non-crystalline La₁₈.₈Si₁₀.₆Ta₆O₆₄.₅ was studied in r²SCAN+rVV10 (remark: a learned potential made the glass), where its harmonic heat capacity (500 K) equals 0.435 J/(g K) and its harmonic heat capacity (600 K) equals 0.451 J/(g K).